DFT results

According to PET-OMAD-S (machine-learned potential), Ba4Pd2Au in R-3m (remark: without LO-TO splitting) has a highest phonon wavenumber at q = 0 (without LO–TO splitting) of 84 cm⁻¹.
According to HISS, Y3Tl in Pm-3m (remark: without LO-TO splitting) has a highest phonon wavenumber at q = 0 (without LO–TO splitting) of 173 cm⁻¹.
According to DFT (PBEsol), KSrCO3F in P-6m2 (remark: without LO-TO splitting) has a highest phonon wavenumber at q = 0 (without LO–TO splitting) of 1430 cm⁻¹.
According to PET-MAD-S 1.6 (machine-learned potential), HfTiNbPb in P4mm (remark: without LO-TO splitting) has a highest phonon wavenumber at q = 0 (without LO–TO splitting) of 230 cm⁻¹.
At the PET-OMat-S (machine-learned potential) level, MgSc3Ru6Ni2 in R3m (remark: without LO-TO splitting) shows a highest phonon wavenumber at q = 0 (without LO–TO splitting) of 315 cm⁻¹.
At the rVV10 level, BiAs5S2Te7 in Cm (remark: without LO-TO splitting) shows a highest phonon wavenumber at q = 0 (without LO–TO splitting) of 284 cm⁻¹.
At the SevenNet-0 (machine-learned potential) level, Mg2CdSnO4 in Imm2 (remark: without LO-TO splitting) shows a highest phonon wavenumber at q = 0 (without LO–TO splitting) of 549 cm⁻¹.
According to DFT (PBEsol), Sc2SnTe in I-42d (remark: without LO-TO splitting) has a highest phonon wavenumber at q = 0 (without LO–TO splitting) of 232 cm⁻¹.
At the SevenNet-0 (machine-learned potential) level, Pb6SnO8 in Fm-3m (remark: without LO-TO splitting) shows a highest phonon wavenumber at q = 0 (without LO–TO splitting) of 474 cm⁻¹.
According to SevenNet-l3i5+D3(BJ) (machine-learned potential), Sc2InB2N5 in P-1 (remark: without LO-TO splitting) has a highest phonon wavenumber at q = 0 (without LO–TO splitting) of 1206 cm⁻¹.
At the MACE-MPA-0 (machine-learned potential) level, Ti4MnAu3 in P4/mmm (remark: without LO-TO splitting) shows a highest phonon wavenumber at q = 0 (without LO–TO splitting) of 213 cm⁻¹.
At the PET-MAD-S 1.6 (machine-learned potential) level, MoInO2 in R-3m (remark: without LO-TO splitting) shows a highest phonon wavenumber at q = 0 (without LO–TO splitting) of 597 cm⁻¹.
According to PET-OMat-S (machine-learned potential), La3YAu4Si4 in C2/m (remark: without LO-TO splitting) has a highest phonon wavenumber at q = 0 (without LO–TO splitting) of 313 cm⁻¹.
At the PET-OMat-S (machine-learned potential) level, AuBiS in P1 (remark: without LO-TO splitting) shows a highest phonon wavenumber at q = 0 (without LO–TO splitting) of 351 cm⁻¹.
At the MACE-MPA-0 (machine-learned potential) level, TiZr7 in Immm (remark: without LO-TO splitting) shows a highest phonon wavenumber at q = 0 (without LO–TO splitting) of 140 cm⁻¹.
At the PET-MAD-S 1.6 (machine-learned potential) level, HgCd6Se5Te2 in R3m (remark: without LO-TO splitting) shows a highest phonon wavenumber at q = 0 (without LO–TO splitting) of 190 cm⁻¹.
At the PET-OMAD-S (machine-learned potential) level, SnZnSe2 in P4/mmm (remark: without LO-TO splitting) shows a highest phonon wavenumber at q = 0 (without LO–TO splitting) of 149 cm⁻¹.
At the MACE-MPA-0 (machine-learned potential) level, SrHg3Ga in I4mm (remark: without LO-TO splitting) shows a highest phonon wavenumber at q = 0 (without LO–TO splitting) of 145 cm⁻¹.
At the MACE-MPA-0 (machine-learned potential) level, LaPdPtGe2 in I-4m2 (remark: without LO-TO splitting) shows a highest phonon wavenumber at q = 0 (without LO–TO splitting) of 182 cm⁻¹.
At the PET-MAD-S 1.6 (machine-learned potential) level, Mg8Pt4Pd2ZnAu in P2/m (remark: without LO-TO splitting) shows a highest phonon wavenumber at q = 0 (without LO–TO splitting) of 314 cm⁻¹.
According to DFT (PBEsol), CdZn5S4Te2 in R3 (remark: without LO-TO splitting) has a highest phonon wavenumber at q = 0 (without LO–TO splitting) of 315 cm⁻¹.
At the DFT (PBEsol) level, YSc2Sb3 in I4/mmm (remark: without LO-TO splitting) shows a highest phonon wavenumber at q = 0 (without LO–TO splitting) of 214 cm⁻¹.
According to r2SCAN meta-GGA, ScSeF in P6_3mc (remark: without LO-TO splitting) has a highest phonon wavenumber at q = 0 (without LO–TO splitting) of 374 cm⁻¹.
At the r2SCAN meta-GGA level, AgC5N6H3 in P21/c (+1.2% uniaxial strain along [001]) (remark: without LO-TO splitting) shows a highest phonon wavenumber at q = 0 (without LO–TO splitting) of 3190 cm⁻¹.
At the PET-MAD-S 1.6 (machine-learned potential) level, ZrNbAl6 in Amm2 (remark: without LO-TO splitting) shows a highest phonon wavenumber at q = 0 (without LO–TO splitting) of 349 cm⁻¹.
According to MACE-MPA-0 (machine-learned potential), MgCd2Sc6Al3 in C2/m (remark: without LO-TO splitting) has a highest phonon wavenumber at q = 0 (without LO–TO splitting) of 279 cm⁻¹.
According to vdW-DF-cx, CdLi2SiTe4 in I-42m (remark: without LO-TO splitting) has a highest phonon wavenumber at q = 0 (without LO–TO splitting) of 374 cm⁻¹.
According to MACE-MPA-0+D3(BJ) (machine-learned potential), Cd3Zn3S4Se2 in C2/m (remark: without LO-TO splitting) has a highest phonon wavenumber at q = 0 (without LO–TO splitting) of 264 cm⁻¹.
According to DFT (PBEsol), AsSO in I4/mmm (remark: without LO-TO splitting) has a highest phonon wavenumber at q = 0 (without LO–TO splitting) of 520 cm⁻¹.
According to HSE06 hybrid DFT, TaIr2 in Fd-3m (remark: without LO-TO splitting) has a highest phonon wavenumber at q = 0 (without LO–TO splitting) of 292 cm⁻¹.
At the SevenNet-l3i5 (machine-learned potential) level, Ca2Si3O8 in C2/m (remark: without LO-TO splitting) shows a highest phonon wavenumber at q = 0 (without LO–TO splitting) of 771 cm⁻¹.
At the SevenNet-l3i5+D3(BJ) (machine-learned potential) level, magnesium germanium nitride (MgGeN2) in Cm (remark: without LO-TO splitting) shows a highest phonon wavenumber at q = 0 (without LO–TO splitting) of 780 cm⁻¹.